r2SCAN+rVV10 gives the etch step *InBr2 + HBr(g) → *InBr2-Br + H (on 1 Br) (HBr splitting its H-Br bond; once the site has reacted with 2 HBr) on bare (110) surface of InAs (periodic slab with a lateral area of 1.57 nm²) (remark: the reference surface relaxed to a lower form; the saddle covers only a later part of the step; the site starts with other ligands than the equation's) a change in the cell's outward dipole (at the transition state, from the surface before the step) of 0.27 e Å.
HSE06 ΔSCF predicts that a Si atom (bonded to 4 O at 1.58 to 1.69 Å; 2.6 Å from the defect's centre; 0.9 Å into the amorphous SiO2 from the interface) at an O vacancy (charge +2; 0.4 Å into the orthorhombic Hf0.5Zr0.5O2 from the interface) in a stack of (100)-oriented orthorhombic Hf0.5Zr0.5O2 on amorphous SiO2 (remark: atoms' shifts narrowly missed their lab check; one small model of the interface; the alloy is an ordered stand-in; the frozen core made Si's shifts 12% too large in test molecules) has a core-level Si 2p binding-energy shift (relative to the mean line inside the amorphous SiO2 without the defect) of 0.73 eV.
r2SCAN ΔSCF predicts that a F–F defect pair (F_O–F_O) in B1 magnesium oxide (charge 0, atom: F with 4 Mg at 1.92 to 2.34 Å, part of the defect) (remark: such values missed their lab check, which had only other elements) has a core-level F 1s binding-energy shift (relative to F on O's site at charge +1) of -2.16 eV, an initial-state part of the F 1s shift (relative to F on O's site at charge +1) of -1.79 eV and a final-state (screening) part of the F 1s shift (relative to F on O's site at charge +1) of -0.37 eV.
r2SCAN on r2SCAN+rVV10 geometries gives the adsorbed product of the step O-AlMe(OiPr)* + H2O → O-Al(OH)(OiPr)* + CH4 (earlier: AlMe2(OiPr) monomer binds at O-H and loses Me as CH4) on (0001)-oriented hexagonal La2O3 with a hydroxylated surface carrying 10.0 OH sites per nm² (adsorption density 0.83 nm⁻²) (remark: one of several forms of this termination; the surface is metastable, as it has a lower form; the product may have lower forms) a shift of the vacuum level by the adsorbate (relative to the adsorbate-free surface) of 0.19 eV.
optB88-vdW//rev-vdW-DF2 predicts that the reaction HCOOH* → HCO* + OH* on Ir(111) precovered with 2.5 Me-amd per nm² (1.61 nm² cell, Me-amd: N,N'-dimethylacetamidinate) (remark: not checked against measurements) has a reaction energy (each species adsorbed separately) of 0.22 eV.
r2SCAN + transition-state theory with a kT/h prefactor predicts that a Si₂Ge≡Si• centre near the interface of SiO2 on Si0.5Ge0.5(001) pseudomorphically strained to Si (0.8 Å into the Si0.5Ge0.5 from interface 2, total charge +1, reaction: Si-H + H in a bond of the channel → bare Si + H2) (remark: one path at one site in one model; the same calculation in HSE06 missed its lab check) has a log10 of the zero-point-corrected reverse rate per second (at 125 °C) of 8.0 and a log10 of the zero-point-corrected reverse rate per second (at 400 °C) of 10.2.
DD-r2SCAN gives a vacancy–Ca defect pair (Vac_O–Ca_Hf) in monoclinic hafnium oxide (P21/c) (most stable geometry for each charge state) (remark: its two charges lie on unlike sites or axes; not checked against measurements) a transition level above valence band (0/-1) of 4.72 eV, a pressure coefficient of the transition level's height above the valence band (0/-1) of 7 meV/GPa and a pressure coefficient of the transition level's depth below the conduction band (0/-1) of 1 meV/GPa.
r2SCAN+rVV10 predicts that TiO2:Sc (rutile, 2 Sc_Ti + 1 V_O in 8 f.u.) ((101) film strained to lattice-match RuO2, minimum-energy configuration among those sampled, P1 space group, ideal rutile coordinate system) (remark: not checked against measurements; the film keeps a shear from its dopants' order; undoped rutile TiO2 comes out much too soft; includes local shifts around the defects) has an ionic polarization from formal charges of 7.1 μC/cm².
ωB97M-V//r2SCAN+rVV10 predicts that the reaction AlBr* + 2 F* → Al vacancy + AlF2Br(g) at a top Al atom (originally bonded to 6 F) on 6-fold site of α-AlF3(01-12) (lateral cell area of 1.92 nm²) (remark: not checked against measurements) has a desorption energy of the etch product of 5.41 eV.
a mean-field microkinetic model on rev-vdW-DF2 (worse than guessing on published processes) gives thermal atomic layer deposition of Ti5Si3 from TiF4 followed by Si3H8 on the mixed Si/Ti-terminated Ti5Si3(0001) surface (doses: 10 Pa for 2 s then 100 Pa for 10 s, with 5 s purges) (remark: this model missed its lab check; some by-products' volatility is assumed; self-limited growth, off the film's composition) a net Si growth per cycle (200 °C) of 5.7 atoms/nm², a net Ti growth per cycle (200 °C) of 2.9 atoms/nm², a net Si growth per cycle (300 °C) of 6.7 atoms/nm² and a net Ti growth per cycle (300 °C) of 3.3 atoms/nm².
PBEsol on rescaled r2SCAN geometries gives a single He atom inserted into amorphous Ta36Si14N50 (in one cell, at the highest saddle of the easiest endless path, with nearby atoms Ta 1.88, N 1.96, N 1.97, N 1.99, N 2.16, Ta 2.29, Ta 2.41 Å away, without zero-point energy) (remark: not checked against measurements; a cell of the glass isn't fully settled; the settled glass's own saddles weren't calculated, which makes the barrier unsure; for H in metallic glasses such barriers are mostly above the measured ones; a learned potential made the glass) an activation energy of permeation (per atom, from He gas) of 3.19 eV and an activation energy of diffusion of 2.66 eV.
LAK on r2SCAN geometries gives an H atom (of a hydroxyl; nearest O at 0.975 and 2.15 Å; its O has Ga at 1.87 Å (which has 4 O), In at 2.20 Å (5 O)) at interstitial H (charge +1; as a hydroxyl; nearest metals Ga at 2.4 Å, In at 2.6 Å, Ga at 2.7 Å, Zn at 2.9 Å and Ga at 3.2 Å) in amorphous mixed oxide of indium, gallium and zinc in the atomic proportions 1:3:2 (remark: such values missed their lab check, which had only other elements; a learned potential made the glass) a quadrupole coupling C_Q of ²H of 0.264 MHz and a field-gradient asymmetry η of 0.07.